DFT results

With r2SCAN, we obtain for an O atom (bonded to 2 In, 1 Ga and 1 Zn; 3.46 Å from the defect) at an O vacancy holding two H (charge 0; as two H on metals; the missing O was bonded to 3 In and 1 Zn; nearest metals In at 2.0 Å, Zn at 2.1 Å, In at 2.2 Å, In at 2.3 Å and Zn at 3.6 Å) in amorphous phase of In-Ga-Zn-O with 2:1:2 cation stoichiometry (remark: such values missed their lab check; a learned potential made the glass) a ¹⁷O NMR quadrupolar coupling parameter C_Q of -2.18 MHz and an electric-field-gradient (EFG) asymmetry η of 0.11. With DD-PBE0 on HSE06 geometries, we obtain for a vanadium-for-Si substitution neighboring a F-for-C substitution in 4H-silicon carbide (No. 186) (4H polytype, charge 0, spin 1, on the hexagonal site of Si and the quasi-cubic site of C, about Cs symmetry, nucleus: Si with 4 C at 1.85 to 1.91 Å, 3.07 Å from the atom with the most spin, mean of 2 alike) (remark: the isotropic part lacks core polarization) an isotropic ²⁹Si hyperfine parameter A_iso of -12.1 MHz and an anisotropic HF interaction constant b for ²⁹Si (defined by A∥ = a + 2b) of -0.83 MHz. With HISS, we obtain for the P_Si–H complex near the Si(001)/Si4O5N2 interface (Si side of interface 1, d = 3.5 Å) (remark: one site in one model; its depth differs with its charge; the same calculation in HSE06 missed its lab check) an E(+2/0) − EV, with EV of Si of 0.54 eV. With r2SCAN on HSE06 geometries, we obtain for a H_i-O_P pair in indium phosphide (charge +1, spin 1/2, about C3v symmetry, nucleus: P with 4 In at 2.55 to 2.56 Å, 8.11 Å from the atom with the most spin, mean of 3 alike) (remark: this charge is never the stable one) an atomic spin population (Voronoi partitioning) of 0.016 electrons. Calculations on a Ta_Hf-Al_Hf pair in m-hafnium oxide (charge -1, spin 1/2, about C1 symmetry, nucleus: Al with 6 O at 1.85 to 2.10 Å, part of the defect, 3.76 Å from the atom with the most spin) with r2SCAN on HSE06 geometries (remark: the isotropic part lacks core polarization) yield an a_iso(²⁷Al) of 3.38 MHz and an axial part b of the aluminum-27 hyperfine interaction (A∥ = A_iso + 2b) of 0.45 MHz. With PBEsol on HSE06 geometries, we obtain for Zn_Y in cubic yttrium oxide (No. 206) (charge 0, spin 1/2, on the Y site with 6 O at a mean 2.28 Å, about C1 symmetry, nucleus: O with 4 Y at 2.26 to 2.37 Å, 2.79 Å from the atom with the most spin) (remark: a lower, rearranged state exists) a Fermi contact hyperfine coupling a_iso of ¹⁷O of -10.4 MHz, an anisotropic ¹⁷O hyperfine coupling constant b (A∥ = a + 2b) of -18.4 MHz and an atomic spin population (Voronoi partitioning) of 0.120 electrons. With r2SCAN on HSE06 geometries, we obtain for a N_i-Ge_Al pair in aluminum nitride (charge -1, spin 1/2, about Cs symmetry, nucleus: N with 3 Al at 1.87 to 1.89 Å and 1 Ge at 1.96 Å, 1.96 Å from the atom with the most spin, mean of 2 alike) (remark: this charge is never the stable one; in a test radical the isotropic part was over 25% off the all-electron value) a ¹⁴N isotropic hyperfine coupling constant of 54.5 MHz and a dipolar hyperfine coupling T of ¹⁴N (A∥ = A_iso + 2T) of 6.14 MHz. With r2SCAN molecular dynamics, we obtain for the N primary knock-on atom (PKA) in gallium nitride (No. 186) (hexagonal wurtzite lattice, struck atom bound to 4 gallium atoms, cell of 192 atoms at 0 K, a single 42.8 eV recoil in the [-0.79 -0.21 1 -0.34] direction, 40° from heading straight for a bonded atom, initial line of flight missing the gallium atom 1.5 Å ahead by 1.2 Å) a primary knock-on atom (PKA) kinetic energy Ek at a simulation time of 293.73 fs of 1.05 eV and a primary knock-on atom (PKA) kinetic energy Ek at a simulation time of 440.4 fs of 0.09 eV.